Computed values

Formula & Symmetry & System & Method & Surface V_O formation energy [eV] \\
\hline
K16CoMo7O32 & Pm & element: O, u: Co 1.0 & r²SCAN+U with 1 eV on Co & 0.23 \\
O5V2 & P-4m2, tetragonal & element: O & r²SCAN+U & 1.44 \\
Na13Nb4O17 & P-1, triclinic & element: O, face: (1 0 1) & r2SCAN & 0.00 \\
FeLi2O3 & C2/m, monoclinic & element: O & r²SCAN+U & 1.68 \\
In3NiO16V4 & P-1, triclinic & element: O, face: (-1 1 2) & r²SCAN+U & -0.05 \\
NiV2O6 & C2/m & element: O, face: (1 0 -1) & r²SCAN+U & 2.58 \\
Nd2O12Te3 & C2/c, monoclinic & - & r2SCAN & 0.49 \\
BiNb5O15 & P-1, triclinic & element: O & r2SCAN & -0.63 \\
Ba4AgMo5O20 & P-1 & element: O & r²SCAN+U & -0.11 \\
Fe7O12Zn & P-1, triclinic & element: O & r²SCAN+U & 1.69 \\
Li2NiO3 & C2/c, monoclinic & - & r²SCAN+U & 0.37 \\
O6Tl2W & P321, trigonal & element: O & r2SCAN & -0.70 \\
O11SrTa4 & P6_322, hexagonal & - & r2SCAN & 5.38 \\
MnO8P2Sr & C2/m, monoclinic & element: O & r²SCAN+U & 0.62 \\
AlBa2BiO6 & Fm-3m, cubic & element: O & r2SCAN & 0.27 \\
O48RhTi23 & Cm, monoclinic & element: O & r²SCAN+U & 3.37 \\